Computed values

With DFT-PBEsol, we obtain for Pb3ZnSTe2Se (Pm) (+2.4% uniaxial strain along [001]) a volume of 29.8 Å³ per atom.

Calculations on TaTlK2Se4 (I-42m, #121) (biaxial ε∥ = -2.4%, (001) plane) with DFT-PBEsol yield a volume of 29.5 Å³ per atom.

With PET-OMAD-S (machine-learned potential), we obtain for Sn2PbZnP3Sb (P1, #1) (biaxial ε∥ = +1%, (100) plane) a volume of 26.7 Å³ per atom.

With PET-MAD-S 1.6 (machine-learned potential), we obtain for Ca2NF (R-3m, #166) a volume of 15.5 Å³ per atom.